Compound; Space group; Case; Theory; Remark; Result
fluorinated monoclinic HfO2(-111) surface (18.3 F/nm²); -; F atom (bonded to Xe) of intact adsorbed XeF2, coverage 0.76 per nm²; PBEsol ΔSCF on r²SCAN+rVV10 geometries; "not checked against measurements; the surface is metastable, as it has a lower form; a bond of the surface opens; less sure, as electrons probably drifted into a level that the hole pulls down"; F 1s XPS chemical shift referenced to the F atom bonded to Xe in the free XeF2 molecule 0.73 eV
purple plague (AuAl2); Fm-3m; calcium atom occupying a gold lattice site, rich limits set by the pure elements or spontaneous vacancies, ignoring other compounds; r2SCAN; not checked against measurements; "solution energy of Ca under Au-rich conditions, relative to bulk Ca 3.61 eV; solution energy of Ca under Al-rich conditions, relative to bulk Ca 2.16 eV"